Computed values

DFT-r2SCAN gives monoclinic BeCu$_2$GeSe$_2$S$_2$ (space group No. 5) a mean interatomic distance between sulfur and its 4 nearest neighbouring atoms of 2.234 Å and a mean interatomic distance between selenium and its 4 nearest neighbouring atoms of 2.370 Å. DFT-r2SCAN predicts that monoclinic MgSbS$_2$I (space group No. 12) has a mean interatomic distance between sulfur and its 4 nearest neighbouring atoms of 2.698 Å.